When WN (tungsten mononitride) (space group P63mc, hexagonal) is calculated with GGA-PBE, the density of states within about 0.4 eV of the Fermi level is 0.381 states/eV per atom. When PdHf2 (space group Fm-3m, cubic) (lattice parameters set to PdAl2 values) is calculated with GGA-PBE (remark: without LO-TO splitting), the highest zone-center phonon frequency is 230 cm-1. When K2SbNbO6 (space group P4/mmm, tetragonal) is calculated with HSE06@PBE, the calculated smallest direct gap is 2.961 eV. We ran GGA-PBEsol on BaAlSi (space group P-6m2, hexagonal) (-1.5% (0001) biaxial strain, out-of-plane dimension fixed) (remark: without LO-TO splitting) and found that its highest zone-center phonon frequency is 444 cm-1.